Simulation summary

magnesium metavanadate in C2/m, Zn-for-vanadium substitution, substituted fraction x = 1/6 by HSE06 hybrid DFT (remark: doubtful) -> theoretical widest band gap in the vicinity of the Fermi level 2.183 eV
MgBiO3 in R3, Pb-for-Bi substitution (site 1 of 2), 12.5% Pb doping by HSE06 hybrid DFT -> theoretical widest band gap in the vicinity of the Fermi level 1.111 eV, theoretical energy gap between occupied and unoccupied states 0.000 eV